{"formula": "beta-N4Si3", "sg": "P6_3/m", "case": "(0001) face, d_slab = 5.8 Å", "xc": "HSE06@PBE", "computed Eg^dir [eV]": 3.723, "expt.": "bulk N4Si3 (c (cubic), Fd-3m): band gap 4.8 eV"}
{"formula": "Mo3W4", "sg": "I4/mmm", "case": "(101) face, d_slab = 9.3 Å", "xc": "r²SCAN", "surface formation energy [J m-2]": 3.94}
{"formula": "ordered InTe0.5Se0.5", "sg": "Cm", "xc": "PET-OMat-S+D3(BJ) (machine-learned potential)", "V/N [Å³/atom]": 32.3}
{"formula": "Ag2ZnSiSe4", "sg": "I-4", "case": "(100) surface, 6.0 Å film", "xc": "optB88-vdW", "E_vac − E_CBM [eV]": 4.13}
{"formula": "BN", "sg": "P-6m2", "case": "2D slab, number of layers: 1", "xc": "optB88-vdW", "ionization potential (IP) [eV]": 6.00}
{"formula": "BaSn", "sg": "Cmcm", "case": "(100) face, d_slab = 10.7 Å", "xc": "GGA-PBEsol", "surface formation energy [J m-2]": 0.74}
{"formula": "Bi2Ca", "sg": "Cmcm", "xc": "MACE-MPA-0 (machine-learned potential)", "E_form [eV atom⁻¹]": -0.56}
{"formula": "double perovskite La2MgO6Ti", "case": "(010) face, d_slab = 8.4 Å", "xc": "revPBE", "ionization potential (IP) [eV]": 5.58}
{"formula": "ordered Sn0.25Ge0.75S0.25Se0.75", "sg": "Pm", "case": "Bi dopant on a Ge site (Bi(Ge)) (next to 1 S and 2 Se), sublattice concentration 1/12", "xc": "rVV10", "energy of substitution [eV]": 0.63}
{"formula": "S3Ti", "sg": "P2_1/m", "case": "2D slab, 2 layers thick", "xc": "GGA-PBEsol", "E_vac − E_CBM [eV]": 5.21}
{"formula": "ordered Sc0.5In0.5N", "sg": "P-1", "case": "neutral Sc vacancy (V(Sc)) (site 2 of 2), 24-atom supercell", "xc": "LDA", "remark": "doubtful: the moment doesn't fit the electron count, so bands are partly filled on this k-mesh", "net μ_spin per cell [μ_B]": 0.781, "highest spin magnetic moment among all atomic sites [μ_B]": 0.143}
{"formula": "MgRuSn4", "sg": "I4/mcm", "case": "Zn dopant on a Mg site (Zn(Mg)), sublattice concentration 1/4", "xc": "GGA-PBE", "lattice constant a [angstrom]": 6.847, "unit cell dimension c [angstrom]": 11.31, "mean dopant–neighbour distance over the 10 closest atoms [angstrom]": 2.962, "atomic volume change ΔΩ/Ω0 [%]": -0.713}